compound, space group, case, functional, CBM effective mass [m₀]
Ti4IrRh3As4, P-43m, on the lattice of Hf4IrRh3As4, vdW-DF-cx, 0.68
Sr3Sc4O9, R3, -, DFT-PBEsol, 0.71
MgZnO2, Cm, +1.6% biaxial strain in the (001) plane, PBEsol+D3, 0.25
MgHg2Zn3Se6, Pmm2, -, vdW-DF-cx, 0.07